Computed values

At the RPBE + transition-state theory with r2SCAN vibrations level, MoSi2 [I4/mmm] (0.2 at.% excess Si) (remark: the same calculation in r2SCAN missed its lab check on diffusion in compounds; a lower path may exist; may not be converged with the cell's size) shows an E_a of Mo net-transport diffusivity (not tracer) at 300 °C, ⊥ c of 4.10 eV, a base-10 logarithm of the in-plane (basal) diffusion coefficient of Mo for net transport rather than tracer motion, in cm²/s, at 100 °C of -59.2, a base-10 logarithm of the in-plane (basal) diffusion coefficient of Mo for net transport rather than tracer motion, in cm²/s, at 300 °C of -39.8 and a base-10 logarithm of the in-plane (basal) diffusion coefficient of Mo for net transport rather than tracer motion, in cm²/s, at 400 °C of -34.5.